Simulation summary

- aluminum antimonide (AlSb) (F-43m), in shear on (111) along [11-2], other stresses relaxed: RPBE (remark: not checked against measurements) engineering shear strain at peak shear stress 31.5 %
- zirconium carbide (ZrC) (Fm-3m), in shear on (111) along [11-2], other stresses relaxed: RPBE (remark: not checked against measurements; in r2SCAN an instability sets in before the peak) engineering shear strain at peak shear stress 42 %
- hafnium (Hf) (P63/mmc), in shear on (10-10) along [-12-10], other stresses relaxed: DFT-PBEsol (remark: not checked against measurements) engineering shear strain at peak shear stress 9.4 %
- trinickel aluminide (Ni3Al) (Pm-3m), L12 structure, in shear on (111) along [11-2], other stresses relaxed: RPBE (remark: not checked against measurements; in PBEsol an instability sets in before the peak) engineering shear strain at peak shear stress 14 %
- nickel disilicide (NiSi2) (Fm-3m), fluorite-type structure, in shear on (001) along [100], other stresses relaxed: RPBE (remark: not checked against measurements) engineering shear strain at peak shear stress 24.5 %
- strontium fluoride (SrF2) (Fm-3m), fluorite-type structure, in shear on (001) along [110], other stresses relaxed: RPBE (remark: not checked against measurements; in r2SCAN an instability sets in before the peak) engineering shear strain at peak shear stress 22.8 %
- cobalt disilicide (CoSi2) (Fm-3m), fluorite-type structure, in shear on (111) along [1-10], other stresses relaxed: DFT-PBEsol (remark: not checked against measurements; in r2SCAN an instability sets in before the peak) engineering shear strain at peak shear stress 33.7 %
- niobium (Nb) (Im-3m), in shear on (112) along [11-1], other stresses relaxed: DFT-PBEsol (remark: not checked against measurements; in r2SCAN an instability sets in before the peak) engineering shear strain at peak shear stress 42 %
- Sn5Cu6 (C2/c), η′-phase structure, axes b < c < a, β = 98°, in shear on (100) along [010], other stresses relaxed: RPBE (remark: not checked against measurements; earlier instabilities weren't tested) engineering shear strain at peak shear stress 19.2 %
- purple plague (AuAl2) (Fm-3m), fluorite-type structure, in shear on (111) along [11-2], other stresses relaxed: RPBE (remark: not checked against measurements; in r2SCAN an instability sets in before the peak) engineering shear strain at peak shear stress 24.5 %
- AlTi2N (P63/mmc), MAX-phase structure, in shear on (0001) along [2-1-10], other stresses relaxed: DFT (r2SCAN) (remark: not checked against measurements) engineering shear strain at peak shear stress 15.4 %
- barium fluoride (BaF2) (Fm-3m), fluorite-type structure, in shear on (001) along [100], other stresses relaxed: DFT-PBEsol (remark: not checked against measurements; in r2SCAN an instability sets in before the peak) engineering shear strain at peak shear stress 38.5 %